DFT results

| Compound | Space group | System | Method | Remark | Result |
|---|---|---|---|---|---|
| tetragonal barium titanate | P4mm, tetragonal | - | DD-r²SCANH with spin-orbit coupling | - | Eg^dir − Eg (DD-r2SCANH) 0.41 eV |
| ZnInGeAs3 | Cm | (010) surface | r²SCAN+rVV10 | - | surface energy per unit area 0.74 J m⁻² |
| TmFe₂Al | Pmma, orthorhombic | (001) slab | r2SCAN | - | r2SCAN energy change on adsorption of H₂O without dissociation -0.85 eV |
| ordered Mg₀.₂Hg₀.₄Cd₀.₄Se | C2, monoclinic | (101̄) slab | r²SCAN+rVV10 | - | surface energy per unit area 0.37 J m⁻² |
| Sm₂Pt₃Ge₅ | Ibam, orthorhombic | - | r2SCAN | - | formation energy -0.87 eV atom⁻¹ |
| PaZr₂ | P6/mmm, hexagonal | (202̄1) slab | r²SCAN+rVV10 | perhaps lowered by a distortion | surface energy per unit area 1.65 J m⁻² |
| C₄H₆ON₂S₂ | P1̄, triclinic | - | HSE06 | - | theoretical minimum direct energy gap 3.74 eV |
| PrSn₂ | Cmmm, orthorhombic | - | r2SCAN | - | formation energy -0.68 eV atom⁻¹ |
| Th2Zn17 | R-3m | (0001) surface | RPBE | - | RPBE adsorption energy of H -0.11 eV; RPBE adsorption energy of S -2.25 eV; difference in energy of adsorption (H minus S) at the GGA-RPBE level 2.14 eV |
| ScWN₃ | R3c, rhombohedral | chlorine at an interstitial site | r2SCAN | - | relaxation volume of one Cl interstitial 22.3 Å^3; change in total cell magnetisation on addition of one chlorine atom 0.00 Bohr magnetons |
| hafnium tritelluride | P2₁/m, monoclinic | - | rev-vdW-DF2 | - | V/N 28.8 Å³ per atom |
| silicon dicarbodiimide | Pn3̄m, cubic | - | r2SCAN | - | depth of the in-gap state of the self-trapped hole 0.67 eV; stabilisation energy of the self-trapped hole relative to the delocalised hole 0.189 eV |
| YRu₃Si₂ | P6/mmm, hexagonal | - | r2SCAN | - | G-modulus 91 GPa; Young's modulus 236 GPa |
| TiIrSi | Pnma, orthorhombic | - | RPBE | - | RPBE adsorption energy of H -0.56 eV; E_ads(H) − E_ads(OH) (RPBE) 0.35 eV |
| La₁₀Sn₄O₃ | I4/mmm, tetragonal | - | r²SCAN+rVV10 | - | density 6.89 g/cm3; energy above the convex hull of competing phases 24 meV per atom; cohesive energy Ec 5.43 eV atom⁻¹; total DOS at the Fermi energy 0.85 per eV per atom |
| CaLuF₅ | C2/c, monoclinic | - | r2SCAN | - | theoretical energy band gap 6.49 eV |
| Y₆FeSb₂ | P6̄2m, hexagonal | - | r2SCAN | - | magnetic moment per atom 0.06 μB per atom |
| SmAuPb | P6₃/mmc, hexagonal | (101̄2) slab | r2SCAN | - | workfunction 3.82 eV |
| RbPaO₃ | Pm3̄m, cubic | (100) slab | r2SCAN | - | surface energy per unit area 0.88 J m⁻² |
| Bi₁₁SnF₃₆ | C2, monoclinic | (001) slab | r2SCAN | perhaps lowered by a distortion | surface energy per unit area 0.38 J m⁻² |
| Ta3V7Si6 | Cm | (11-1) surface | r2SCAN | - | surface energy per unit area 2.38 J m⁻² |
| KPb₃₁Se₃₂ | Pm3̄m, cubic | - | r²SCAN+rVV10 | - | G-modulus 27 GPa; Young's modulus 70 GPa |
| Zr₃SiC | Cmcm, orthorhombic | (010) slab, slab: large | r2SCAN | - | meta-GGA (r2SCAN) adsorption energy for *H -1.06 eV |
| bcc tungsten | - | dilute solid solution of thallium | r2SCAN | - | ΔH_sol(Tl on W site) 3.45 eV; ΔH_sol(Tl on W site) at saturation 3.45 eV; volume change per Tl atom substituting for W 4.8 Å^3; Tl_W–vacancy binding energy 1.10 eV |
| NaTaN₂ | P2/c, monoclinic | (111) slab | r2SCAN | - | surface energy per unit area 0.94 J m⁻² |
| Y₅Si₂B₈ | P4/mbm, tetragonal | - | r2SCAN | - | V/N 14.2 Å³ per atom |
| LaBiO₃ | R3c, rhombohedral | substitutional mercury impurity at the bismuth site | the study of a defect (r²SCAN, against HSE06's band edges) | - | mid-gap defect formation energy in the most favourable chemical-potential limit 0.55 eV |
| TbGa3(BO3)4 | R32 | - | HSE06 | - | V/N 9.6 Å³ per atom |
| MoIn₃₁Sn₁₆S₁₆ | P2, monoclinic | - | r²SCAN+rVV10 | the magnetic order is undecided | maximum on-site magnetic moment 1.96 Bohr magnetons; saturation magnetization 0.00 T; FM stabilisation energy against the most favourable competing order -2 meV per magnetic atom |
| Fe₃₁Ge | Fm3̄m, cubic | - | r2SCAN | - | formation energy -0.02 eV atom⁻¹ |
| Pd5Al2Si | Pbam | (110) surface | r2SCAN | - | surface energy per unit area 1.49 J m⁻² |
| CuAu-ordered In₀.₅Ga₀.₅Sb | - | substitutional iron impurity at the indium site | the study of a defect (r²SCAN+rVV10, against HSE06's band edges) | - | mid-gap defect formation energy in the most favourable chemical-potential limit 1.26 eV |